DFT results

compound	space group	case	theory	specific surface energy [J/m^2]
BiScS2 (bismuth scandium sulfide)	#11	(100) slab	r2SCAN+rVV10	0.52
La-Pd compound LaPd5	#191	(11-21) slab	r²SCAN	1.40
Pt4Cu3Si (platinum copper silicide)	#139	(112) slab	r²SCAN	1.75
Zr3GaC2 (zirconium gallium carbide)	#194	(10-11) slab	r²SCAN	2.09
(010)-oriented CsAsSe2 surface	#14	-	r²SCAN	0.13
MgGaAlO4 (magnesium gallium aluminum oxide)	#74	(001) slab	r²SCAN	1.69
Fe-Ni compound Fe5Ni3	#123	(100) slab	r²SCAN	2.56
Zr-Co-Cu compound ZrCoCu	#74	(301) slab	r²SCAN	1.97
Hf5ZrN4	C2/m	(100) surface	r²SCAN	1.76
GdIr3B2 (gadolinium iridium boride)	#191	(10-10) slab	r²SCAN	2.38
(001)-oriented La2OS2 surface	#14	-	r²SCAN	0.78
PbSn15S32 (lead tin sulfide)	#166	(10-11) slab	r²SCAN	0.37